Ag2Ca6Hg (space group No. 71); r2SCAN; modulus of rigidity (G) 13 GPa; elastic modulus 33 GPa
Ag2BeSnTe4 (space group No. 121); r²SCAN+rVV10; modulus of rigidity (G) 16 GPa; elastic modulus 44 GPa